* amorphous InGaZnO4, Zn atom (bonded to 5 O at 1.94 to 2.16 Å), defect-free, quenched sample 2: r²SCAN (remark: such values missed their lab check; a learned potential made the glass) ⁶⁷Zn NQCC (C_Q) -20.0 MHz, asymmetry parameter η of the electric field gradient tensor 0.76